Crystal	Case	Functional	Remark	Result
fluorinated bixbyite In₂O₃(111) with a bridging fluorine density of 3.4 × 10¹⁴ cm⁻²	surface In atom (bonded to 5 O, and to Cl of the adsorbate; 1.6 Å below the adsorbate-free surface's top heavy atom) beside reacted HCl (split into Cl (on In) and H (on O)), coverage 0.56 per nm²	HSE06 ΔSCF on r2SCAN+rVV10 geometries	its lab check passed, but had no case like this; its calibration, in a metal, may not carry over; other products may be lower	EB(In 3d5/2) (adsorbate-free surface E_vac = 0, calibrated to one experimental line) 450.78 eV
pristine copper (100) substrate	In atom (in CH3In; bonded to C, and to 4 Cu of the surface) of reacted InMe3 (split into CH3In (on Cu) and 2 × CH3 (on Cu)), coverage 0.99 per nm²	PBEsol ΔSCF on r2SCAN+rVV10 geometries	its lab check passed, but had no case like this; its calibration, in a metal, may not carry over; other products may be lower	In 3d5/2 core-level binding energy (CLBE, Fermi-level reference, aligned to one measured peak) 444.15 eV
fluorinated (-111) face of monoclinic-phase HfO₂ carrying 18.3 fluorine atoms per square nanometer	In atom (bonded to 2 C, and to F of the surface) of intact adsorbed InMe3, coverage 0.76 per nm²	PBEsol ΔSCF on r2SCAN+rVV10 geometries	its lab check passed, but had no case like this; the surface is metastable, as it has a lower form; partly dissociated, with a bond stretched by over 18%; its calibration, in a metal, may not carry over; at best metastable, as a reacted form is lower; a bond of the surface opens	EB(In 3d5/2) (adsorbate-free surface E_vac = 0, calibrated to one experimental line) 452.05 eV
OH-terminated anatase TiO₂(001) (4.7 terminal OH nm⁻²)	In atom (bonded to 3 C, and to O of the surface) of intact adsorbed InMe3, coverage 0.78 per nm²	PBEsol ΔSCF on r2SCAN+rVV10 geometries	its lab check passed, but had no case like this; the real surface's full reconstruction is left out; its calibration, in a metal, may not carry over	EB(In 3d5/2) (adsorbate-free surface E_vac = 0, calibrated to one experimental line) 449.09 eV
silanol-terminated SiO₂ (α-cristobalite, (101) face) with 4.9 single ≡Si–OH sites per nm²	In atom (bonded to 2 C and O, and to O of the surface) of intact adsorbed InMe2(OiPr), coverage 0.61 per nm²	r2SCAN ΔSCF on r2SCAN+rVV10 geometries	its lab check passed, but had no case like this; its calibration, in a metal, may not carry over; at best metastable, as a reacted form is lower	EB(In 3d5/2) (adsorbate-free surface E_vac = 0, calibrated to one experimental line) 450.61 eV